Q: What does HSE06 give for Li at a substitutional site (Li<sub>C</sub>) in diamond (C) (charge +1, spin 1, about C3v symmetry, nucleus: Li with 10 C at 1.73 to 2.43 Å, part of the defect, 1.73 Å from the atom with the most spin) (remark: may be spin-contaminated)?
A: The d-orbital spin population in the atom's PAW sphere is 0.002 electrons.